We ran HSE06 hybrid DFT on NaLiSe (Pnma) and found that its net magnetic moment μ is 0.00 μ_B/atom.
When SrPd3O4 (Pm-3n) is calculated with DFT (PBE), the net magnetic moment μ is 0.00 μ_B/atom.
We ran r2SCANh on CuCd₂AlSe₄ (I4̄2m) and found that its net magnetic moment μ is 0.00 μ_B/atom.
When manganese difluoride (MnF₂) (Pa3̄) is calculated with DFT (PBE), the net magnetic moment μ is 0.00 μ_B/atom.